4H-carborundum, zinc-for-silicon substitution (Zn_Si), 4H structure, hexagonal Si lattice site, charge-neutral, spin moment 2 μB per defect, 1×10²⁰ defects per cm³, orientation-averaged by r²SCAN + T-matrix and Boltzmann transport (remark: this method missed its lab check; leaves out scattering by the defect's spin or reorientation; rough, as its electronic state depends on the k-points) -> κ_lat at room temperature with the defects modeled as pure mass disorder 248 W/m-K, lattice thermal conductivity at room temperature with defect scattering from force-constant changes only 222 W/m-K